[r2SCAN ΔSCF on r2SCAN+rVV10 geometries] fluorinated monoclinic HfO2(-111) with a surface F density of 18.3 × 10¹⁴ cm⁻², C atom (bonded to H and 3 F) of intact adsorbed CHF3, at a coverage of 0.76/nm² (remark: not checked against measurements; the surface is metastable, as it has a lower form): C 1s XPS chemical shift with respect to C bound to H and 3 F in gas-phase CHF3 = -0.29 eV, initial-state part of the C 1s BE shift, referenced to C bonded to H and 3 F in gaseous CHF3 = 0.96 eV, CLS_FS of C 1s with respect to C bonded to H and 3 F in gaseous CHF3 = -1.25 eV